Compound; Space group; System; Method; Remark; Effective mass of electrons [m_0]
InIrF6; R-3, no. 148; -; LDA; -; 0.59
GeClF3; Cmc21, no. 36; at 3 GPa; HSE06+D3; -; 0.59
CuCd2GaS4; I-42m, no. 121; -1% uniaxial strain along [001]; r2SCAN; -; 0.15
hexagonal boron nitride; -; -3.6% uniaxial strain along [1-100], other dimensions held; GFN1-xTB (tight binding); -; 0.70
Ga4Al2P3As3; Pm, no. 6; +3.6% uniaxial strain along [100]; PBEsol+D3(BJ); -; 0.20
CBr3F (tribromofluoromethane); Pnma, no. 62; at 6 GPa; r²SCAN+D3(BJ); doubtful; 2.89
C10H12P2O4; P-1; at 0.5 GPa; r²SCAN+D3(BJ); -; 1.47
NaAgMnTe2; Cm, no. 8; at 0.5 GPa; r2SCAN; -; 1.11
C10H22MnN4O16P4; P-1, no. 2; -; HSE06; doubtful; 7.02
C22H18N4O6S2; P21/c, no. 14; -; r²SCAN+D3(BJ); doubtful; 5.28
In2B3N5; I-4m2, no. 119; at 4 GPa; TASK; -; 0.26
Sb2SeS2; -; sheet; r2SCAN; -; 0.22
C2H6Hg2O6S2; C2/c; at 6 GPa; MS0; -; 0.69
InGaAl4Se6; Cm, no. 8; +1.12% shear strain between [010] and [001]; r²SCAN+rVV10; doubtful; 0.35
rhodochrosite (manganese carbonate); R-3c, no. 167; -2% uniaxial strain along [0001]; PBEsol; -; 1.36
Cs3SO4H; P-43m; -1% uniaxial strain along [111]; PBEsol; -; 0.52